Computed values

Within r2SCAN+rVV10, the (1 0 2) surface of Mg2RhCuSb2 (magnesium rhodium copper antimonide) in I-42d, no. 122 is found to have a workfunction of 4.31 eV.

Within r²SCAN, the (2 0 1) surface of Ba-Cu-Al compound BaCu3Al2 in Cmmm, no. 65 is found to have a workfunction of 2.96 eV.

Within r²SCAN, the (1 1 0) surface of Ni-Ir compound Ni24Ir5 in I-43m, no. 217 is found to have a workfunction of 4.75 eV.

Within r²SCAN, the (1 1 0) surface of BaNiGaO (barium nickel gallium oxide) in P4/nmm, no. 129 (spin-unpolarized) is found to have a workfunction of 2.49 eV.

The (3 0 1) surface of Co8Si (cobalt silicide) in I4/mmm, no. 139 was studied in r²SCAN, where its workfunction equals 5.00 eV.

Within r²SCAN, the (10-11) surface of Li-Rh-Pd-In compound Li3Rh3Pd2In2 in R-3m, no. 166 is found to have a workfunction of 3.69 eV.

The (111) surface of ScTiTaOs4Al in P4/mmm was studied in r²SCAN, where its workfunction equals 4.24 eV.

The (10-10) surface of NiCuSb2 (nickel copper antimonide) in P-3m1, no. 164 (spin-unpolarized) was studied in r²SCAN, where its workfunction equals 4.59 eV.